DFT results

Calculations on tetragonal Ag3 Ti2 (I4/mmm) (non-spin-polarized) with DFT-r2SCAN yield a heat of formation of -0.04 eV per atom.
Calculations on LiAgO2 (P21/m) with r²SCAN+rVV10 yield a heat of formation of -0.84 eV per atom.
With DFT-r2SCAN, we obtain for tetragonal K2 O1 Sb2 Ti2 (I4/mmm) a heat of formation of -1.23 eV per atom.
Calculations on hexagonal F1 Rh1 Te1 (P6₃/mmc) with r²SCAN+rVV10 yield a heat of formation of -0.93 eV per atom.
Calculations on Ra4BaS5 (P63/mmc) with r²SCAN+rVV10 yield a heat of formation of -2.30 eV per atom.
With r²SCAN+rVV10, we obtain for rhombohedral Br6 Ca3 Hf1 Te2 (R3̄m) a heat of formation of -1.95 eV per atom.
With DFT-PBE, we obtain for SbOF (Ibam) a heat of formation of -1.66 eV per atom.
With DFT-r2SCAN, we obtain for Li2(IO3)2(O2) (P1) a heat of formation of -0.76 eV per atom.
With DFT-r2SCAN, we obtain for SrCdSbH (P4/nmm) a heat of formation of -0.66 eV per atom.
Calculations on orthorhombic Cl1 F1 H1 Na1 (Ima2) with DFT-r2SCAN yield a heat of formation of -1.82 eV per atom.
Calculations on CrH2IO6 (P1) with DFT-r2SCAN yield a heat of formation of -0.94 eV per atom.
Calculations on MnRu4Si3 (P4/mmm) with DFT-PBE yield a heat of formation of -0.51 eV per atom.
With DFT-PBE, we obtain for CuTe2I (P21/c) a heat of formation of -0.12 eV per atom.
Calculations on monoclinic Li1 Mn2 O6 Te1 (Pc) with DFT-PBE yield a heat of formation of -1.51 eV per atom.
Calculations on BaBe(OH)4 (I4cm) with r²SCAN+rVV10 yield a heat of formation of -1.89 eV per atom.
Calculations on cubic Ac1 P1 (Fm3̄m) with HSEsol yield a heat of formation of -1.67 eV per atom.